Simulation summary

## GaAl3Sb3As in Pmm2
DFT-LDA results
formation energy: -0.22 eV/atom

## B2Ba2CaSSe5 in P1
DFT (PBEsol) results
bulk modulus: 37 GPa

## SrMg2N2 (strontium magnesium nitride) in P-3m1, (0001) plane strained biaxially by +1%
PET-OMAD-S+D3(BJ) (machine-learned potential) results
energy relative to the unstrained cell: 1.987 meV/atom
mean in-plane stress, positive in tension: 2.250 GPa

## LaYSbSe in P2/m
HSE06 hybrid DFT results
calculated band gap: 0.00 eV

## CaAgInSe3 (calcium silver indium selenide) in Cm
PBE0 results
calculated smallest direct gap: 1.954 eV

## CoPtSi4 (cobalt platinum silicide) in P4/mmm
BEEF-vdW results
calculated band gap: 0.00 eV

## Cd4Hg2STe5 in P3m1, (0001) plane strained biaxially by +1%
r2SCAN meta-GGA results
remark: without LO-TO splitting
highest zone-center phonon: 260 cm-1

## Rb2AuCl (rubidium gold chloride) in Cmcm, uniaxial strain ε = +2.4% along [010]
HSE06 hybrid DFT results
lattice constant a: 4.761 Å
lattice constant b: 26.95 Å
lattice constant c: 4.806 Å
density: 4.345 g/cm³
mean distance to the nearest neighbour: 3.243 Å
shortest distance from Au to its first shell of neighbours: 2.997 Å

## Ge2SnS2Te in P3m1
DFT-LDA results
formation energy: -0.30 eV/atom

## AlAs2Ga2InSb2 in Pm
DFT (PBEsol) results
bulk modulus: 56 GPa

## B3GaP2Sb2 in Cmm2
PET-OMAD-S (machine-learned potential) results
volume: 16.5 Å³/atom

## B4PN3 in Imm2
GFN1-xTB (tight binding) results
electron effective mass: 0.83 m_e